reaction Ru(PhEt)(chd)* → Ru(chd)* + PhEt* on Ru(10-15) precovered with 5.9 CO per nm², 1.69 nm² cell, PhEt: ethylbenzene, chd: 1,3-cyclohexadiene by r2SCAN+rVV10//rev-vdW-DF2 (remark: the same calculation in rev-vdW-DF2 missed its lab check on clean surfaces' barriers; the clean surface's value is doubtful) => change in apparent activation energy relative to the clean surface, both measured from the gas phase 0.70 eV
reaction Ir(hfac)(CO)2* → Ir(CO)2* + hfac* on Ir(211) precovered with 2.2 B per nm², 1.82 nm² cell, hfac: hexafluoroacetylacetonate by RPBE//rev-vdW-DF2 (remark: DFT didn't follow the whole path; it binds differently on the clean surface) => change in apparent activation energy relative to the clean surface, both measured from the gas phase 1.21 eV